lithium tetraselenophosphate (Li₃PSe₄) (I-42m) by vdW-DF3-opt1 → mean electron effective mass 1.05 electron masses
Ga4BP5 (R3m), at 3 GPa by r2SCAN → mean electron effective mass 0.24 electron masses
Mg₅ZnSe₃Te₃ (P3m1), -1.5% (11-20) biaxial strain by r2SCAN → mean electron effective mass 0.21 electron masses
La₅AuS₈ (I-4) by r2SCAN → mean electron effective mass 0.78 electron masses
CsAs₄N₃O₆ (P6/mmm), +5.4% shear, axes [1-100] and [11-20] by r2SCAN → mean electron effective mass 0.46 electron masses
LuHI2 (P63/mmc) by r2SCAN+D3(BJ) → mean electron effective mass 0.63 electron masses
CaAlCuS₃ (Cmcm) by PBEsol (remark: doubtful) → mean electron effective mass 0.61 electron masses
Mg2WMoN4 (P-6m2) by PBEsol → mean electron effective mass 0.60 electron masses
Fr2NiF6 (Fm-3m), +0.75% biaxial strain in the (001) plane by BEEF-vdW (remark: doubtful) → mean electron effective mass 4.80 electron masses
KMg₄Bi₃ (P4/mmm) by r2SCAN+D3(BJ) → mean electron effective mass 0.39 electron masses
Ga₂SeSTe (Cc), +1.5% shear, axes [010] and [001] by r2SCAN (remark: doubtful) → mean electron effective mass 0.40 electron masses
CH₃F (P2₁/c) by TASK → mean electron effective mass 1.25 electron masses
K₄CdAs₂ (R-3m) by LDA → mean electron effective mass 0.23 electron masses
strontium hexafluorozirconate (SrZrF₆) (Fm-3m) by PBEsol (remark: doubtful) → mean electron effective mass 3.11 electron masses
Y₃Ga₂Al₂N₇ (R3m) by HSE06 → mean electron effective mass 0.37 electron masses
Cd₃STe₂ (Imm2), -1% (001) biaxial strain by r2SCAN+rVV10 → mean electron effective mass 0.10 electron masses